Computed values

Calculations on monoclinic YRhNi₂ (C2/m) with HSE06 (remark: doubtful: it relaxed to a cell whose proportions differ from the given one's by over 8%) yield a computed band gap of 0.00 eV.